Simulation summary

Task: estimate the hybrid DFT (HSE06) result for the (101) surface of GdZnSn2 intermetallic [P4/nmm] (11.9 Å thick film).
Answer: density of states within about 0.2 eV of the Fermi level 0.406 states/eV per atom, spin polarisation near the Fermi level 8.45 % and largest spin moment on one atom 7.177 μB

Task: estimate the PET-OMat-S+D3(BJ) (machine-learned potential) result for Ga2Te5 [Cmc21] (remark: without LO-TO splitting).
Answer: top optical phonon 240 cm-1

Q: What does DFT (r2SCAN) give for Au(Cd) (site 2 of 3) in ScCd3InO6 (scandium cadmium indium oxide) [R3m] (on 1 of 12 sublattice sites)?
A: The lattice constant a is 3.493 Å, the lattice constant c is 45.52 Å, the mean distance from the doped site to its 4 nearest neighbours is 2.245 Å and the change in volume per atom is -0.447 %.

Q: What does HSE06+D3(BJ) give for a 2D form of Hf3S2SeTe3 [Cm] (2-layer) (remark: doubtful)?
A: The electron affinity is 4.7 eV.